Simulation summary

compound	symmetry	case	functional	remark	result	observed
4H-SiC	P6_3mc	complex formed by a substitutional vanadium impurity at the Si site and a substitutional Ga impurity at the Si site, Si(h) and Si(k) sites, total magnetization 0 μ_B (q = 0) and 1 μ_B (q = -1)	HISS	this method missed its lab check	(0/−) acceptor level above the valence band 1.51 eV; (0/−) acceptor level below the conduction band 2.18 eV	-
inverse spinel Zn2SnO4	P4_122	substitutional Mg impurity at the Sn site (Mg_Sn)	DD-RSH-CAM	the carriers may be the host's own; a charge may not be stable; the host's gap may be too wide	(2+/+) double donor level above the valence band 1.37 eV; (2+/+) double donor level below the conduction band 3.41 eV; (+/0) donor level above the valence band 2.27 eV; (+/0) donor level below the conduction band 2.51 eV	-
monoclinic InGaZnO4	P2/m	complex formed by a substitutional Li impurity at the Zn site and a substitutional Al impurity at the Ga site (Li_Zn–Al_Ga), no cation disorder, net spin moment per supercell 2 μB in charge state +1 and 1 μB in charge state 0	HSE06	the pair isn't bound at some charges	(+/0) donor level above the valence band 0.24 eV; (+/0) donor level below the conduction band 2.78 eV	-
tetragonal ZrSiO4	I4_1/amd	substitutional W impurity at the Zr site (W_Zr)	HSE06	spin-orbit coupling matters here, and is left out; less sure for a partly filled d or f shell; the host's gap may be too narrow	(2+/+) double donor level above the valence band 2.54 eV; (2+/+) double donor level below the conduction band 3.92 eV; (+/0) donor level above the valence band 3.97 eV; (+/0) donor level below the conduction band 2.49 eV	-
rutile MgF2	P4_2/mnm	substitutional Bi impurity at the Mg site (Bi_Mg)	DD-RSH-CAM	spin-orbit coupling matters here, and is left out; a charge may not be stable; the carriers may be the host's own; the host's gap may be too wide	(3+/2+) triple donor level above the valence band 3.66 eV; (3+/2+) triple donor level below the conduction band 10.56 eV; (2+/+) double donor level above the valence band 3.68 eV; (2+/+) double donor level below the conduction band 10.54 eV	-
α-Al2O3	R-3c	Cl on O's site next to Zr on Al's site, in its lowest form at each charge	DD-r2SCAN	the spin is unsure; not checked against measurements	(+/0) donor level above the valence band 7.79 eV; shift per unit pressure of the (+1/0) defect level measured from the valence band edge, ET − EV 13 meV/GPa; linear pressure coefficient of E_CBM − ε(+1/0) 37 meV/GPa	-
HfZrO4	P21	Rh on Zr's site, an ordered alloy	HSE06	less sure for a partly filled d or f shell; the host's gap may be too narrow	(2−/3−) triple acceptor level above the valence band 4.16 eV; (2−/3−) triple acceptor level below the conduction band 1.57 eV	-
wurtzite CdS	-	substitutional Br impurity at the S site (Br_S)	DD-RSH-CAM + a hydrogenic model with r2SCAN's band mass	this method missed its lab check	(+/0) donor level above the valence band 2.78 eV; (+/0) donor level below the conduction band 0.03 eV	CdS (P63mc): defect level below the conduction band = 0.03 eV (for Br, donor, S site)
interstitial Mn in OSG (SiCOH) (a quarter of bridging linkages CH2)	-	mean of per-cell minimum-energy sites	PBEsol on r2SCAN geometries	not checked against measurements; the glass is a bond-switching model	(2+/0) transition level above the valence band 1.93 eV	-
alpha-quartz SiO2	-	complex formed by a vacancy on the O sublattice and a substitutional Mg impurity at the Si site (V_O–Mg_Si), spin state with total moment 1 μB for defect charge +1 and 0 μB for defect charge 0	DD-r2SCAN	-	(+/0) donor level above the valence band 3.15 eV; (+/0) donor level below the conduction band 7.43 eV	-
triclinic ordered GeSe0.75S0.25	P-1	substitutional I impurity at the Se site (I_Se), alloy with ordered site occupancy, 2i crystallographic site with 3 adjacent germanium atoms, 2.57 Å away on average	r2SCAN+rVV10 with HSE06 band edges	this method missed its lab check	(+/−) transition level above the valence band 1.28 eV; (+/−) transition level below the conduction band 0.18 eV	-
cubic ordered Ga0.75Al0.25P	P-43m	Co interstitial defect (Co_i), alloy with ordered site occupancies	HSE06	a lower state may be missing; less sure for a partly filled d or f shell; this method missed its lab check	(+/0) donor level above the valence band 1.93 eV; (+/0) donor level below the conduction band 0.36 eV	-
added Co atom in a-SiCN:H (H content 21 at.%)	-	mean of per-cell minimum-energy sites	PBEsol on r2SCAN geometries	not checked against measurements; the glass is a bond-switching model; the guest binds to a flaw of the glass in some cells; this method may prefer other sites; inside a band	(3+/2+) triple donor level above the valence band -0.50 eV; (2+/+) double donor level above the valence band -0.21 eV	-
rutile GeO2	-	complex formed by a substitutional N impurity at the O site and a substitutional N impurity at the O site (N_O–N_O), lowest-energy structure taken separately for each charge	r²SCAN	its two charges lie on unlike sites or axes; not checked against measurements	(0/−) acceptor level above the valence band 1.27 eV; shift per unit pressure of the (0/-1) defect level measured from the valence band edge, ET − EV 4 meV/GPa; linear pressure coefficient of E_CBM − ε(0/-1) 48 meV/GPa	-
rhombohedral perovskite LaAlO3	-	substitutional vanadium impurity at the Al site	DD-RSH-CAM	less sure for a partly filled d or f shell; r2SCAN misplaces the host's 4f levels; the host's gap may be too wide; this method missed its lab check	(2+/+) double donor level above the valence band 1.68 eV; (2+/+) double donor level below the conduction band 4.74 eV; (+/0) donor level above the valence band 2.98 eV; (+/0) donor level below the conduction band 3.44 eV; (0/−) acceptor level above the valence band 4.99 eV; (0/−) acceptor level below the conduction band 1.43 eV	-
InP	-	substitutional Ta impurity at the In site (Ta_In), spin state with total moment 1 μB for defect charge +1 and 2 μB for defect charge 0	r²SCAN	this method missed its lab check	(+/0) donor level above the valence band 0.72 eV; (+/0) donor level below the conduction band 0.31 eV	-